{"compound": "Fe4PdNi5", "space_group": "Pmmm, no. 47", "system": "(110)-oriented surface, 6.1 Å film", "method": "LDA", "work function φ [eV]": 5.03}
{"compound": "La2Rh2Au", "space_group": "P4/mbm", "system": "(100) surface, 11.1 Å film", "method": "HSEsol+SOC", "work function φ [eV]": 2.78}
{"compound": "AuSb", "space_group": "Fm-3m, no. 225", "system": "(110)-oriented surface, 4.0 Å film", "method": "HSE12s", "work function φ [eV]": 4.35}
{"compound": "Hf2VC3", "space_group": "I4/mmm", "system": "(110) surface, 9.0 Å film", "method": "r2SCAN+SOC", "work function φ [eV]": 3.72}
{"compound": "WSeTe", "system": "Ga substituting for W in a sheet, 12.5% Ga", "method": "r²SCAN", "remark": "doubtful", "work function φ [eV]": 5.16}
{"compound": "Y3C", "system": "(11-20) film, about 7 Å thick, with Lu for the outermost Y", "method": "GGA-PBEsol", "work function φ [eV]": 2.98}
{"compound": "RhCo2Pt", "system": "(100) surface slab, about 7 Å thick, with Ni for the outermost Co", "method": "r²SCAN", "work function φ [eV]": 4.93}
{"compound": "ordered NbW0.5Mo0.5", "space_group": "P4/mmm, no. 123", "system": "(110)-oriented surface, 6.8 Å film", "method": "r2SCAN+rVV10", "work function φ [eV]": 4.76}